Relaxed structures from a DFT study of the recoil ejection of O from the surface of initially bare TiN(100), then modified (N replaced by O: 1.4 per nm²)

They can include metastable forms, forms that only their symmetry keeps from distorting, and reference structures, such as a clean host or a free molecule. Many lattices were held, and may come from another functional. Learned potentials proposed many of the starting structures, and made any amorphous part.

A slab (31 N, 1 O and 32 Ti atoms), relaxed in PBEsol with the first 32 atoms held:
64
Lattice="8.4487 0 0 0 8.4487 0 0 0 20.5" pbc="T T F"
N 0 0 2
Ti 2.112 0 2
N 4.224 0 2
Ti 6.337 0 2
Ti 0 2.112 2
N 2.112 2.112 2
Ti 4.224 2.112 2
N 6.337 2.112 2
N 0 4.224 2
Ti 2.112 4.224 2
N 4.224 4.224 2
Ti 6.337 4.224 2
Ti 0 6.337 2
N 2.112 6.337 2
Ti 4.224 6.337 2
N 6.337 6.337 2
Ti 0 0 4.112
N 2.112 0 4.112
Ti 4.224 0 4.112
N 6.337 0 4.112
N 0 2.112 4.112
Ti 2.112 2.112 4.112
N 4.224 2.112 4.112
Ti 6.337 2.112 4.112
Ti 0 4.224 4.112
N 2.112 4.224 4.112
Ti 4.224 4.224 4.112
N 6.337 4.224 4.112
N 0 6.337 4.112
Ti 2.112 6.337 4.112
N 4.224 6.337 4.112
Ti 6.337 6.337 4.112
N 4.229 0 6.232
Ti 6.337 0 6.172
N 8.444 0 6.232
N 2.112 2.119 6.23
Ti 4.241 2.095 6.239
N 6.337 2.107 6.232
Ti 8.432 2.095 6.239
N 0.007 4.224 6.229
Ti 2.112 4.224 6.22
N 4.217 4.224 6.229
N 2.112 6.329 6.23
N 6.337 6.342 6.232
Ti 4.241 6.353 6.239
Ti 8.432 6.353 6.239
Ti 2.112 0 6.252
Ti 6.337 4.224 6.252
Ti 0.103 0 8.235
Ti 4.122 0 8.235
Ti 2.112 2.14 8.234
Ti 6.337 2.215 8.235
Ti 0.028 4.224 8.234
Ti 4.196 4.224 8.234
Ti 6.337 6.234 8.235
Ti 2.112 6.308 8.234
O 6.337 0 8.337
N 2.112 0 8.415
N 4.242 2.095 8.407
N 8.431 2.095 8.407
N 2.112 4.224 8.402
N 6.337 4.224 8.415
N 4.242 6.354 8.407
N 8.431 6.354 8.407

A slab (31 N, 1 O and 32 Ti atoms), relaxed in RPBE with the first 32 atoms held:
64
Lattice="8.4487 0 0 0 8.4487 0 0 0 20.5" pbc="T T F"
N 0 0 2
Ti 2.112 0 2
N 4.224 0 2
Ti 6.337 0 2
Ti 0 2.112 2
N 2.112 2.112 2
Ti 4.224 2.112 2
N 6.337 2.112 2
N 0 4.224 2
Ti 2.112 4.224 2
N 4.224 4.224 2
Ti 6.337 4.224 2
Ti 0 6.337 2
N 2.112 6.337 2
Ti 4.224 6.337 2
N 6.337 6.337 2
Ti 0 0 4.112
N 2.112 0 4.112
Ti 4.224 0 4.112
N 6.337 0 4.112
N 0 2.112 4.112
Ti 2.112 2.112 4.112
N 4.224 2.112 4.112
Ti 6.337 2.112 4.112
Ti 0 4.224 4.112
N 2.112 4.224 4.112
Ti 4.224 4.224 4.112
N 6.337 4.224 4.112
N 0 6.337 4.112
Ti 2.112 6.337 4.112
N 4.224 6.337 4.112
Ti 6.337 6.337 4.112
Ti 6.337 0 6.209
N 4.231 0 6.302
N 8.442 0 6.302
N 2.112 2.116 6.299
Ti 4.237 2.099 6.331
N 6.337 2.106 6.302
Ti 8.436 2.099 6.331
N 0.004 4.224 6.299
Ti 2.112 4.224 6.31
N 4.22 4.224 6.299
N 2.112 6.332 6.299
Ti 4.237 6.349 6.331
N 6.337 6.343 6.302
Ti 8.436 6.349 6.331
Ti 2.112 0 6.352
Ti 6.337 4.224 6.352
Ti 0.094 0 8.36
Ti 4.131 0 8.36
Ti 2.112 2.14 8.362
Ti 6.337 2.206 8.361
Ti 0.029 4.224 8.362
Ti 4.196 4.224 8.362
Ti 6.337 6.243 8.361
Ti 2.112 6.308 8.362
O 6.337 0 8.497
N 2.112 4.224 8.55
N 2.112 0 8.561
N 4.241 2.096 8.55
N 8.432 2.096 8.55
N 6.337 4.224 8.561
N 4.241 6.353 8.55
N 8.432 6.353 8.55
